First-principles data

Formula; Case; Theory; Remark; Activation energy E_a (reference: reactants adsorbed separately) [eV]
reaction Ir(CH₂CHCH₂)₂* + O* → Ir(CH₂CHCH₂)(CH₂CHCH)* + OH* on the Ir(111) surface; -; rev-vdW-DF2; this method missed its lab check; 1.13
reaction Rh(C2H4)2(acac)* + O* → Rh(CH3C(O)CHC(CH2)O)(C2H4)2* + OH* on Rh(111) precovered with 7.6 O per nm²; 1.57 nm² cell, acac: acetylacetonate; RPBE//rev-vdW-DF2; "the layer has a lower arrangement that the search missed; the layer rearranges into a higher form than its reference, and a lower one may exist; the search may have missed a lower arrangement of the layer"; 2.43